Calculated properties

Task: estimate the ωB97M(2) with measured sublimation enthalpies result for the reaction Rh(C2H4)2Cp(g) + 25/2 N2O(g) → Rh(s) + 2 C2H4(g) + 5 CO2(g) + 25/2 N2(g) + 5/2 H2O(g) (remark: the same calculation in ωB97M-V missed its lab check).
Answer: enthalpy of reaction at 298 K -38.20 eV